DFT results

Formula  Symmetry  Case  Method  Substitution energy [eV]
HfMoCN  P31m  In substituting for Mo (3-fold site), 1 in 9  PBEsol  1.81